DFT results

## Hf0.5Zr0.5O2/SiO2 on Si(001), model's 3 O atoms bonded to one Hf, one Si and one Zr in the amorphous SiO2 on the channel's upper face in a stack
PBEsol on HSE06 geometries results
remark: atoms' shifts narrowly missed their lab check; one small model of the interface
mean initial-state O 1s chemical shift referenced to the average binding energy in the interior of the amorphous SiO₂ on the upper channel surface: 0.06 eV
lowest initial-state O 1s chemical shift referenced to the average binding energy in the interior of the amorphous SiO₂ on the upper channel surface: -0.09 eV
highest O 1s binding-energy shift in the initial-state approximation, referenced to the average inside the amorphous SiO₂ on top of the channel: 0.28 eV

## InGaZnO₄ (amorphous, surface OH: 6.9 nm⁻²), band of the bend of OH bonded to Ga (the higher in wavenumber of 2 such; one mode per cell), 1.2 nm² cell
PBEsol results
remark: not checked against measurements; one small patch, and a learned potential made the glass
out-of-plane IR intensity per cell: 22 km/mol

## the gas-phase dissociation Al(PH3) → Al + PH3
CCSD(T)//ωB97X-D3(BJ) results
remark: not checked against measurements
BDE(0 K): 0.26 eV

## clean (111) facet of Pt, reaction Hf(NMe2)4 → C8H23HfN4* + H* (by C-H scission; Hf(NMe2)4 = tetrakis(dimethylamido)hafnium) at a full inhibitor layer of acetylacetone (enol) (bound by Hacac → C5H7O2* + ½ H2; 2.4 per nm²), 1.67 nm² cell
r2SCAN+rVV10 results
Bader charge of the reacting C atom at the transition state: 0.51 e
Bader charge of the reacting H atom at the transition state: -0.02 e

## hydroxylated monoclinic HfO₂(-111) surface (2.3 terminal OH/nm², 2.3 bridging OH/nm²), N atom (bonded to 2 C and Zr, and to Hf of the surface; one of 2 alike) of intact adsorbed Zr(NMe2)4, coverage 0.76 per nm²
r2SCAN+rVV10 results
remark: at best metastable, as a reacted form is lower
N–C bond length: 1.48 Å
N–Zr bond length: 2.35 Å
adsorbate–surface N–Hf bond length: 2.39 Å
Δz above the uppermost heavy atom of the adsorbate-free surface: 0.9 Å

## N on O's site in amorphous In-Ga-Zn oxide (In:Ga:Zn = 5:1:3), mean over sites, Fermi level at the conduction band minimum, against ½N2 and ½O2
HISS results
remark: a learned potential made the glass; not checked against measurements, and a related check on crystals missed; a single hole may be bound too weakly
formation energy in charge state 0: 4.85 eV

## ZrO₂:Sr (Pca2₁, Sr on 6.25% of cation sites, 3.12% of O sites vacant for charge balance), dopants filling adjacent (010) cation planes in turn, stress-free, Zr30Sr2O62 cell, single domain, axis 1 the long one and 3 along the polarization as counted from fluorite
r2SCAN+rVV10 results
clamped-ion term e33^(0): 0.55 C m⁻²
ion-relaxation contribution to e33: -1.73 C m⁻²
unrelaxed-ion elastic constant C33: 405 GPa

## 4H-SiC(0001):OH (all top Si atoms singly terminated), surface O atom (bonded to H, and to O of the adsorbate; accepting an H bond from O, donating an H bond to O; 0.9 Å above the adsorbate-free surface's top heavy atom) beside reacted atomic O (turned into HO2 (with OH from the slab, on Si)), coverage 1.02 per nm²
r2SCAN+rVV10 results
remark: an idealized termination; other products may be lower
O–H bond length: 0.98 Å
distance from O to the bonded O atom of the adsorbate: 1.45 Å
H···O hydrogen-bond length (as donor): 1.84 Å
H···A distance as acceptor A in O–H···A: 1.71 Å

## C6H6 adsorbed on Si-terminated C49-TiSi2(021) (axes a < c < b)
detailed balance with unit sticking on optB88-vdW//rev-vdW-DF2 results
remark: the same calculation in rev-vdW-DF2 missed its lab check on binding energies
log10 of the rate constant for desorption in s⁻¹ at 200 °C: 9.6
log10 of the rate constant for desorption in s⁻¹ at 300 °C: 10.5
log10 of the rate constant for desorption in s⁻¹ at 400 °C: 11.1

## F_O in amorphous In-Ga oxide (In:Ga = 2:1), at an O site originally bonded to Ga at 1.86 Å, Ga at 1.94 Å, In at 2.26 Å, Fermi level at the conduction band minimum, against ½F2 and ½O2
r2SCAN results
remark: a learned potential made the glass; not checked against measurements; one site in one model; in a larger cell the conduction band may take its electrons; includes a lasting rearrangement of the glass
formation energy in charge state -1: 1.59 eV

## clean (110) facet of W, reaction ethanedithiol → C2H5S2* + H* (ethanedithiol = 1,2-ethanedithiol), 1.13 nm² cell, gas at 10 Pa
transition-state theory on r2SCAN+rVV10 results
remark: this method missed its lab check on sticking probabilities; an upper limit; no saddle was found
log₁₀ of the net reaction rate per surface site (s⁻¹) at 150 °C, side reactions ignored: 4.4
log₁₀ of the net reaction rate per surface site (s⁻¹) at 250 °C, side reactions ignored: 4.4
log₁₀ of the net reaction rate per surface site (s⁻¹) at 350 °C, side reactions ignored: 4.3
log₁₀ of the net reaction rate per surface site (s⁻¹) at 450 °C, side reactions ignored: 4.3

## clean (110) facet of Mo, reaction MoCl5 → MoCl4* + Cl* at a full inhibitor layer of p-toluidine (bound by toluidine → C7H8N* + ½ H2; 2.0 per nm²), 1.54 nm² cell
r2SCAN+rVV10 results
remark: not checked against measurements; the inhibitors move aside, over an unknown barrier
ΔEr for forming the adsorbed products from the non-interacting reactants: -2.93 eV

## bcc iron, indium at a substitutional site (In_Fe)
PBEsol results
remark: the same calculation in RPBE missed its lab check
Ω_rel: 8.2 Å3
rate of change of formation energy with (110) in-plane biaxial tensile strain: -143 meV/%
slope of defect formation energy vs. axial tensile strain, uniaxial stress in the [100] direction: -35 meV/%

## clean AlN(10-10) surface, surface Al atom (bonded to 3 N, and to F of the adsorbate; level with the adsorbate-free surface's top heavy atom; Al-N 1.81 to 1.90 Å, Al-adsorbate F 1.82 Å; one of 2 alike) beside intact adsorbed WF6, coverage 1.08 per nm²
PBEsol ΔSCF on r2SCAN+rVV10 geometries results
remark: its lab check passed, but had no case like this; partly dissociated, with a bond stretched by over 18%; its calibration, in a metal, may not carry over; at best metastable, as a reacted form is lower
Al 2p3/2 core ionization energy (relative to the vacuum level of the surface with no adsorbate, calibrated using one experimental peak): 78.31 eV

## non-crystalline Al₂O₃ with 7.2 F atoms per square nanometre, ligand transfer F* + Hacac → acac* + HF, which hands acac to a top Al atom (originally bonded to 2 O and 2 F), 1.11 nm² cell
rev-vdW-DF2//r2SCAN+rVV10 results
remark: r2SCAN+rVV10 missed its lab check on barriers; a higher saddle may lie on the way; one patch of a glass that a learned potential made; the barrier may be largely the molecule's release from another site; the surface is metastable, as it has a lower form
energy barrier from the adsorbed state: 1.29 eV
TS energy relative to separated reactants: -0.30 eV
backward barrier from the adsorbed product state: 0.05 eV

## TeOF₃ + F channel of gas-phase TeOF₄ dissociation
ωB97M-V//ωB97X-D3(BJ) results
remark: not checked against measurements; unsure, as CCSD(T) disagrees
BDE(0 K): 3.04 eV